Simulation summary

Compound & Symmetry & Theory & Calculated total gap width in the non-metallic spin channel [eV] \\
\hline
K2CePu2S6 & #12 & r²SCAN+rVV10 & 2.99 \\
Cs2CrCl4 & I4/mmm & r²SCAN+U+rVV10 & 5.78 \\
Sr2RhO4 & I41/acd & DFT-r2SCAN & 1.07 \\
Fr3KCd2F9 & P-3m1 & DFT-r2SCAN & 5.37 \\
MnBr4 & P2/c & r²SCAN+U+rVV10 & 2.63 \\
Ti2(PO4)3 & R-3c & DFT-r2SCAN & 3.38 \\
Rb2BaAcF8 & #119 & DFT-r2SCAN & 7.60 \\
Cs5Ce2F12 & #12 & r²SCAN+U & 4.82 \\